compound	case	functional	remark	net charge on the attacked In by Bader partitioning [e]	net Bader charge on the departing O [e]	AIM charge on the fluorine atom from the reactant molecule [e]	Bader charge of the transferred hydrogen [e]
amorphous InGaZnO4	reaction In-O + HF → In-F + H-O of one molecule with one In-O bond, at one 2.26 Å bond picked as typical, with the attacked In bonded to 6 O, and the leaving O to 2 Zn and 2 In at angles of 90°, 99° and 132° to the bond, in the product	r2SCAN+rVV10	a learned potential made the glass; other bonds change too; the molecule falls apart with no barrier	1.96	-1.29	-0.79	0.63